compound, system, functional, remark, net per-cycle Ir growth at 300 °C [atoms/nm²]
thermal ALD of Ir on Ir(111) using Ir(Me-amd)(CO)₂ and CH₃CH(CH₃)OH, "doses: 10 Pa for 2 s then 100 Pa for 10 s, with 5 s purges, Me-amd: N,N'-dimethylacetamidinate", a mean-field microkinetic model on RPBE//rev-vdW-DF2 (worse than guessing on published processes), "this model missed its lab check; the model has no sink for the precursor's carbon, so any that stays limits growth; unlimited, CVD-like growth from an endless supply of gas, with solid C favoured", 0.20